DFT results

| crystal | space group | method | result |
|---|---|---|---|
| IrMg2Ca6 | Fm-3m, No. 225 | r2SCAN | field gradient Vzz (Ca) -2.33 ×10²¹ V/m²; field gradient's asymmetry (Ca) 0.00; quadrupole coupling size (Ca) 2.30 MHz; highest NQR line (Ca) 0.493 MHz; field gradient Vzz (Mg) 0.00 ×10²¹ V/m²; field gradient Vzz (Ir) 0.00 ×10²¹ V/m² |
| YCe2Rb3Se6 | C2/m, No. 12 | r2SCAN+rVV10 | field gradient Vzz (Y) 1.22 ×10²¹ V/m²; field gradient's asymmetry (Y) 0.07 |
| Mg3PtAl3Si2 | P-62m | r2SCAN | field gradient Vzz (Mg) -0.80 ×10²¹ V/m²; field gradient's asymmetry (Mg) 0.15; quadrupole coupling size (Mg) 3.84 MHz; highest NQR line (Mg) 1.15 MHz; field gradient Vzz (Al) 1.05 ×10²¹ V/m²; field gradient's asymmetry (Al) 0.42 |
| CuInZrSe3 | P21/m | r2SCAN | field gradient Vzz (Cu) 2.14 ×10²¹ V/m²; field gradient's asymmetry (Cu) 0.10; quadrupole coupling size (Cu) 11.4 MHz; highest NQR line (Cu) 5.70 MHz; field gradient Vzz (In) 1.92 ×10²¹ V/m²; field gradient's asymmetry (In) 0.42 |
| SnInCoLa2 | P4/mmm, No. 123 | r2SCAN | field gradient Vzz (Sn) -10.2 ×10²¹ V/m²; field gradient's asymmetry (Sn) 0.00 |
| V12InAl3 | Pmmm | r2SCAN | field gradient Vzz (In) 2.08 ×10²¹ V/m²; field gradient's asymmetry (In) 0.37; quadrupole coupling size (In) 38.9 MHz; highest NQR line (In) 6.41 MHz |
| Hg(AsF6)F | P21/c | r2SCAN+rVV10 | field gradient Vzz (As) 1.36 ×10²¹ V/m²; field gradient's asymmetry (As) 0.69; quadrupole coupling size (As) 10.2 MHz; highest NQR line (As) 5.50 MHz |
| Fe3NiSb12 | R-3 | r2SCAN | field gradient Vzz (Fe) 6.44 ×10²¹ V/m²; field gradient's asymmetry (Fe) 0.30; field gradient Vzz (Ni) -1.27 ×10²¹ V/m²; field gradient's asymmetry (Ni) 0.32; quadrupole coupling size (Ni) 4.99 MHz; highest NQR line (Ni) 2.54 MHz |